Calculated properties

amorphous SiO2 with 4.1 OH groups/nm², adsorbed product of the step O-H* + O-MoOCl3* → (O)2MoOCl2* + HCl (earlier: MoOCl4 binds at O-H and loses Cl as HCl), surface coverage 0.69 nm⁻² by r2SCAN on r2SCAN+rVV10 geometries (remark: one small patch, and a learned potential made the glass; the surface is metastable, as it has a lower form; the product may have lower forms) -> shift of the vacuum level by the adsorbate (relative to the adsorbate-free surface) -0.02 eV